Computed values

Compound; Symmetry; Theory; Result
LaSeF; Pnma, No. 62; r2SCAN+rVV10; cell volume per atom 25.1 Å^3/atom
Y2Ru2Al; Immm, No. 71; r2SCAN meta-GGA; "imaginary part of the interband dielectric function at 0.5 eV 52; imaginary part of the interband dielectric function at 0.75 eV 47; imaginary part of the interband dielectric function at 1 eV 46; imaginary part of the interband dielectric function at 1.25 eV 33; imaginary part of the interband dielectric function at 1.5 eV 23; imaginary part of the interband dielectric function at 2 eV 16"
Mg6Rh5Pt; Immm, No. 71; r2SCAN meta-GGA; enthalpy of formation -0.56 eV/atom
Ti2TeSe3; Pm, No. 6; r2SCAN+rVV10; "C11 102 GPa; C12 25.9 GPa; C13 11.4 GPa; C22 101 GPa; C23 12.8 GPa; C33 36.0 GPa"